[PBEsol] γ-copper monobromide [F-43m, no. 216]: lattice constant a = 5.588 angstrom [observed: a = 5.69 Å (γ, 298 K)]